Calculated properties

With DFT-LDA, we obtain for Ba-doped polar orthorhombic HfO2 (Pca2₁) with Ba on 6.25% of cation sites and charge-compensating vacancies on 3.12% of O sites (biaxially strained (0%) (111) film, one Hf30Ba2O62 special quasi-random supercell, monodomain state, direction 1 the long axis and direction 3 the polar axis, with P measured from fluorite) (remark: not checked against measurements) a piezoelectric strain coefficient d33,f of a clamped thin film, normal to the film plane of -3.35 pm/V.
With r2SCAN+rVV10, we obtain for wurtzite ZnS containing 33.3 at.% calcium relative to total cations (σ = 0, monodomain, single SQS configuration, Zn32Ca16S48) (remark: not checked against measurements) a d33,f of a substrate-clamped film along the c axis of 18.14 pm/V.
With r2SCAN meta-GGA, we obtain for wurtzite ZnS containing 25 at.% calcium relative to total cations (σ = 0, monodomain, single SQS configuration, Zn36Ca12S48) (remark: not checked against measurements) a d33,f of a substrate-clamped film along the c axis of 11.30 pm/V.
Calculations on polar orthorhombic Hf0.5Zr0.5O2 whose cation sites are 6.25% Gd and 3.12% Ti, with 1.56% of the O sites vacant to compensate (cell and ions relaxed to zero stress, single Zr15Hf14Gd2TiO63 SQS cell, single-domain state, 1 along the long axis, 3 along P measured from the fluorite phase) with DFT-LDA (remark: not checked against measurements; functionals disagree widely) yield a d33,f of a substrate-clamped film along the c axis of -3.26 pm/V.